First-principles data

[r2SCAN+U] Sr2FePdO6 (No. 148): resistivity–mean free path product along the worst axis = 48.8 ×10⁻¹⁶ Ω m², current spin polarization = -99 %
[r2SCAN] Ca5LaIn3 (No. 193): resistivity–mean free path product along the worst axis = 46.1 ×10⁻¹⁶ Ω m², current spin polarization = -30 %
[r2SCAN] Y3Pt2Sn3 (No. 63): resistivity–mean free path product along the worst axis = 55.5 ×10⁻¹⁶ Ω m²
[r2SCAN] Ti4Pd4Zn (No. 139): resistivity–mean free path product along the worst axis = 20.4 ×10⁻¹⁶ Ω m²
[r2SCAN] Ce3Ni13B2 (No. 191): resistivity–mean free path product along the worst axis = 25.0 ×10⁻¹⁶ Ω m², current spin polarization = -22 %
[r2SCAN] Sc3Zr3IrTe2 (No. 189): resistivity–mean free path product along the worst axis = 50.1 ×10⁻¹⁶ Ω m²
[r2SCAN] MgPd2In3 (Cmcm): resistivity–mean free path product along the worst axis = 61.7 ×10⁻¹⁶ Ω m²
[r2SCAN] MgRh6P4 (No. 187): resistivity–mean free path product along the worst axis = 24.5 ×10⁻¹⁶ Ω m²
[r2SCAN] Mg2CuAgBi2 (No. 6): resistivity–mean free path product along the worst axis = 48.8 ×10⁻¹⁶ Ω m²
[r2SCAN+rVV10] TaMo2Se6 (No. 12): resistivity–mean free path product along the worst axis = 724 ×10⁻¹⁶ Ω m²
[r2SCAN] W2FePt (No. 123): resistivity–mean free path product along the worst axis = 15.5 ×10⁻¹⁶ Ω m²
[r2SCAN] Pt4B3 (C2/c): resistivity–mean free path product along the worst axis = 27.8 ×10⁻¹⁶ Ω m²
[r2SCAN] Cs6Ag2O (No. 186): resistivity–mean free path product along the worst axis = 81.9 ×10⁻¹⁶ Ω m²
[r2SCAN] ScMg2Cu (No. 139): resistivity–mean free path product along the worst axis = 11.5 ×10⁻¹⁶ Ω m²
[r2SCAN] Zr3P (No. 62): resistivity–mean free path product along the worst axis = 26.4 ×10⁻¹⁶ Ω m²
[r2SCAN+rVV10] La6Ir2AsSe3 (C2/m): resistivity–mean free path product along the worst axis = 82.5 ×10⁻¹⁶ Ω m²
[r2SCAN] Hf6RuSb2 (No. 189): resistivity–mean free path product along the worst axis = 51.7 ×10⁻¹⁶ Ω m²
[r2SCAN] Sc6IrIn5 (No. 71): resistivity–mean free path product along the worst axis = 25.5 ×10⁻¹⁶ Ω m²
[r2SCAN] Y5GeP4 (No. 87): resistivity–mean free path product along the worst axis = 37.9 ×10⁻¹⁶ Ω m²
[r2SCAN] Eu2AgGa7 (P-4m2): resistivity–mean free path product along the worst axis = 38.8 ×10⁻¹⁶ Ω m²
[r2SCAN] Y8PdAg2 (No. 12): resistivity–mean free path product along the worst axis = 38.0 ×10⁻¹⁶ Ω m², current spin polarization = 20 %
[r2SCAN] MnNi4Sb (No. 12): resistivity–mean free path product along the worst axis = 26.2 ×10⁻¹⁶ Ω m²
[r2SCAN] Ca2Au15In2 (No. 166): resistivity–mean free path product along the worst axis = 19.9 ×10⁻¹⁶ Ω m²
[r2SCAN] YV2Ge2 (No. 139): resistivity–mean free path product along the worst axis = 75.8 ×10⁻¹⁶ Ω m²